crystal	space group	method	result
orthorhombic MnSb2S4	-	DFT (r2SCAN)	size of the spin moment per manganese atom with spin-orbit interaction included 4.28 Bohr magnetons
AuV2O6	Ibam	r2SCAN+U	size of the spin moment per gold atom with spin-orbit interaction included 0.34 Bohr magnetons
monoclinic CeYTh2Se4	P2/m, monoclinic	r2SCAN+rVV10	size of the spin moment per cerium atom with spin-orbit interaction included 0.94 Bohr magnetons
tetragonal Ta2WFe	P4/mmm, tetragonal	DFT (r2SCAN)	size of the spin moment per tantalum atom with spin-orbit interaction included 0.23 Bohr magnetons; size of the spin moment per iron atom with spin-orbit interaction included 1.84 Bohr magnetons; total ms (with SOC) 1.00 μB per formula unit